DFT results

Compound	Symmetry	Case	Theory	Remark	(0/−) acceptor level above the valence band [eV]	Pressure dependence of the (0/-1) level above E$_V$, d(E$_T$ − E$_V$)/dP [meV/GPa]	Pressure coefficient of the (0/-1) transition level relative to the conduction band, as depth below the CBM [meV/GPa]
ordered Hf$_{0.5}$Zr$_{0.5}$O$_2$	Pc, no. 7	Y–Ta defect pair (YHf–TaHf), ordered alloy, lowest-energy configuration for each charge state	r²SCAN	its two charges lie on unlike sites or axes; not checked against measurements	4.11	11	2